Within DFT (r2SCAN), Pt<sub>5</sub>Ni<sub>4</sub>Cu (110) in #123 (3.8 Å thick layer) is found to have a surface energy σ of 2.2 J/m². Within DFT-PBEsol, CaRuP in #129 is found to have a lowest ω<sub>opt</sub>(Γ) (< 0 if imaginary) of 158.8 cm^-1. Within vdW-DF, nickel tungstate (010) in #13 (11.2 Å thick layer) (remark: not the ground state) is found to have a magnetization M of 0.3 μB/atom. Within DFT-PBEsol, RbBaHgBi in F-43m is found to have an elastic stiffness c44 of 16.86 GPa, a Poisson's ratio (Voigt–Reuss–Hill average) of 0.246, a polycrystalline P-wave velocity of 2.426 km/s, a transverse wave speed c<sub>T</sub> in a polycrystalline solid of 1.408 km/s and a Debye temperature Θ<sub>D</sub> from the average sound velocity of 139.4 K. A (110)-oriented film of MoMn<sub>2</sub>Al (thickness of about 8 Å, with substitution of the outermost Al by In) was studied in DFT (r2SCAN) (remark: doubtful), where its magnetization M equals 1.1 μB/atom. Within DFT-PBEsol, Ag<sub>2</sub>Zn<sub>2</sub>Sn (100) in #127 (3.9 Å thick layer) (remark: doubtful) is found to have an electronic density of states near the Fermi level (within about 0.2 eV) of 0.368 states/eV per atom. Within DFT-PBEsol, WMoPt4 in P4/mmm is found to have a heat of formation of -0.3 eV atom⁻¹. Within DFT-PBEsol, neutral Ti<sub>Be</sub> in CsCl-type BeTi (Be-rich limit, 64-atom supercell) (remark: doubtful) is found to have a formation enthalpy of 2.0 eV. popovite (Cu<sub>5</sub>As<sub>2</sub>O<sub>10</sub>) was studied in DFT (LDA), where its largest atomic spin magnetic moment equals 0.000 μ_B. Ni<sub>3</sub>Si<sub>4</sub> (11-20) in #166 (3.6 Å thick layer) was studied in DFT-PBEsol, where its surface energy σ equals 1.8 J/m². The (11-20) surface of MgZnS2 in P3m1 (5.8 Å film) was studied in PBEsol+D3, where its conduction band minimum below the vacuum level equals 3.3 eV. ScHfTaO<sub>6</sub> (100) in #102 (4.8 Å thick layer) was studied in DFT-PBEsol, where its conduction band minimum below the vacuum level equals 3.7 eV.